Computed values

Q: What does r²SCAN give for the MnLiH3(110) surface [Pmmn, orthorhombic]?
A: The surface energy per unit area is 0.6 J m-2.

Task: estimate the r²SCAN result for the Co3Fe13(102) surface [P4/mmm, tetragonal].
Answer: surface energy per unit area 2.7 J m-2

Q: What does r²SCAN give for the Co4Fe5Ge(100) surface [C2/m, monoclinic]?
A: The surface energy per unit area is 2.3 J m-2.

Q: What does r²SCAN give for the spinel V2AlO4(312) surface [Fd-3m, cubic]?
A: The surface energy per unit area is 2.1 J m-2.

Q: What does r²SCAN give for the (001) surface of Fe6CoAl [P4/mmm]?
A: The surface energy per unit area is 2.3 J m-2.

Task: estimate the r²SCAN result for the AlLiRb2F6(110) surface [Fm-3m, cubic].
Answer: surface energy per unit area 0.5 J m-2

Q: What does r²SCAN give for the TaZr2C2(010) surface [C2/c, monoclinic]?
A: The surface energy per unit area is 2.6 J m-2.

Task: estimate the r²SCAN result for the (101) surface of ReNi [P4/mmm].
Answer: surface energy per unit area 2.5 J m-2

Q: What does r²SCAN give for the hexagonal RuHfP(20-21) surface?
A: The surface energy per unit area is 1.9 J m-2.

Task: estimate the r²SCAN result for the SZO(001) surface [Pnma, orthorhombic].
Answer: surface energy per unit area 1.3 J m-2

Task: estimate the r²SCAN+rVV10 result for the Bi5InHg2(001) surface [Cm, monoclinic].
Answer: surface energy per unit area 0.5 J m-2

Task: estimate the r²SCAN+rVV10 result for the (-111) surface of Ni(N2H5)2(SO4)2 [P-1].
Answer: surface energy per unit area 0.5 J m-2

Q: What does r²SCAN+rVV10 give for the (01-1) surface of CoSeO4·5H2O [P-1]?
A: The surface energy per unit area is 0.3 J m-2.

Task: estimate the r²SCAN result for the rhombohedral barium cyanamide(41-50) surface.
Answer: surface energy per unit area 0.2 J m-2

Q: What does r²SCAN give for the (112) surface of Ta4NiGa [P4/nbm] (no spin)?
A: The surface energy per unit area is 2.8 J m-2.

Task: estimate the r²SCAN result for the (110) surface of HfVSi [P4/nmm].
Answer: surface energy per unit area 2.5 J m-2